wurtzite AlN in P63mc, Ir(Al), 1 in 24 / PBEsol / total magnetization of the cell 2 μB
Sn4Mn4La3 in Immm / HSEsol (remark: not the ground state) / DOS near EF (about ±0.4 eV) 0.480 states/eV per atom / spin polarization near EF -59.13 % / maximum atom-resolved spin moment 4.402 μB
Ga12FeY4 in Im-3m, neutral Y(i), 34-atom cell / r2SCAN+rVV10 / DOS near EF (about ±0.4 eV) 0.349 states/eV per atom / spin polarization near EF -16.11 % / maximum atom-resolved spin moment 2.003 μB
CoHf2Ge2 (100) surface in P4/mbm, 6.2 Å film / HSEsol / DOS near EF (about ±0.2 eV) 0.794 states/eV per atom
Mo4As3P in Pm, Ni(As) (site 1 of 3), 1 in 12 / r2SCAN / substitution energy E_sub 1.56 eV
MgZrRhGa in F-43m / PET-OMat-S (machine-learned potential) / volume 17.3 A^3/atom
CrI3 in R-3, sheet, 1 layer / LDA / IP 5.95 eV
TlCs2As (010) surface in P21/m, 9.9 Å film / r2SCAN / surface energy γ 0.21 J/m2